Calculations on rhombohedral K$_2$TaNbO$_6$ [R3m, #160] with hybrid DFT (HSE06) yield a volume of 12.8 Å³/atom.
With hybrid DFT (HSE06), we obtain for HfWVTe6 [P3m1] a calculated VBM–CBM gap of 0.00 eV.